Simulation summary

Q: What does DFT (r2SCAN) give for tetragonal SrCuSF [P4/nmm] (ε_[001] = -1.2%, uniaxial) (remark: doubtful)?
A: The hole conductivity effective mass (directional harmonic mean) is 1.033 m_e.

Task: estimate the DFT-PBEsol result for triclinic ordered NaInAs0.75P0.25 [P1] (remark: doubtful: the gap is so narrow that the bands may be inverted).
Answer: hole conductivity effective mass (directional harmonic mean) 0.390 m_e

Q: What does r2SCAN+rVV10 give for monoclinic Mo3ReSe4Te4 [Pm] (under uniaxial strain of +1% in the [010] direction, other dimensions fixed)?
A: The mean nearest-neighbor separation is 2.596 angstrom, the smallest first-neighbour distance of tellurium is 2.711 angstrom and the distance from tellurium to the furthest atom in its first coordination sphere is 2.760 angstrom.

Task: estimate the WC result for cubic BaAu [Pm-3m] (remark: doubtful: it includes the strain energy of another functional's geometry).
Answer: ΔEf -0.67 eV per atom